Si$_{i}$ in silicon (charge +1, spin 1/2, about C3v symmetry, nucleus: Si with 4 Si at 2.35 to 2.37 Å, 4.49 Å from the atom with the most spin, mean of 3 alike) was studied in PBEsol on HSE06 geometries (remark: this charge is never the stable one; the isotropic part lacks core polarization), where its isotropic ²⁹Si hyperfine coupling a equals -58.2 MHz and its axial ²⁹Si hyperfine coupling b (A∥ = a + 2b) equals -1.68 MHz.
Within r2SCAN on HSE06 geometries, O on C's site next to a vacancy of Si in 4H-SiC [P63mc] (4H polytype, charge 0, spin 1, on the hexagonal site of C and the quasi-cubic site of Si, about Cs symmetry, nucleus: Si with 4 C at 1.84 to 1.90 Å, 1.84 Å from the atom with the most spin, mean of 2 alike) (remark: the isotropic part lacks core polarization) is found to have an isotropic ²⁹Si hyperfine coupling a of 11.5 MHz and an axial ²⁹Si hyperfine coupling b (A∥ = a + 2b) of -0.79 MHz.